beta-Si3N4 (P63/m), B on Si's site next to interstitial H, charge -1, spin 1/2, about C1 symmetry, nucleus: Si with 4 N at 1.73 to 1.74 Å, 2.79 Å from the atom with the most spin / PBEsol on HSE06 geometries (remark: this charge is never the stable one; the isotropic part lacks core polarization) / isotropic HFCC of ²⁹Si -1.93 MHz / ²⁹Si dipolar hyperfine coupling T (A∥ = a<sub>iso</sub> + 2T) -0.49 MHz
3C-SiC (F-43m), interstitial N, 3C polytype, charge 0, spin 1/2, about C2v symmetry, nucleus: Si with 4 C at 1.79 to 1.90 Å, 1.79 Å from the atom with the most spin, mean of 2 alike / r²SCAN on HSE06 geometries (remark: the isotropic part lacks core polarization) / isotropic HFCC of ²⁹Si 39.3 MHz / ²⁹Si dipolar hyperfine coupling T (A∥ = a<sub>iso</sub> + 2T) 1.21 MHz
InGaZnO<sub>4</sub> (P2/m), Si<sub>Ga</sub>–V<sub>Ga</sub> pair, Ga and Zn ordered in rows, charge -1, spin 1/2, about C1 symmetry, nucleus: Si with 4 O at 1.60 to 1.68 Å, part of the defect, 5.35 Å from the atom with the most spin / PBEsol on HSE06 geometries (remark: this charge is never the stable one; the isotropic part lacks core polarization) / isotropic HFCC of ²⁹Si 0.19 MHz / ²⁹Si dipolar hyperfine coupling T (A∥ = a<sub>iso</sub> + 2T) -0.07 MHz
Si-I, Te<sub>Si</sub> defect, charge +1, spin 1/2, about Td symmetry, nucleus: Si with 4 Si at 2.36 Å, 4.49 Å from the atom with the most spin, mean of 6 alike / HSE06 (remark: probably depends on the cell's size; sensitive to the k-mesh; the isotropic part lacks core polarization) / isotropic HFCC of ²⁹Si -13.9 MHz / ²⁹Si dipolar hyperfine coupling T (A∥ = a<sub>iso</sub> + 2T) 0.10 MHz
alpha-quartz SiO<sub>2</sub>, B<sub>Si</sub>–Ge<sub>Si</sub> pair, charge 0, spin 1/2, about C1 symmetry, nucleus: Si with 4 O at 1.61 to 1.62 Å, 3.92 Å from the atom with the most spin / HSE06 (remark: the isotropic part lacks core polarization) / isotropic HFCC of ²⁹Si 0.55 MHz / ²⁹Si dipolar hyperfine coupling T (A∥ = a<sub>iso</sub> + 2T) -0.24 MHz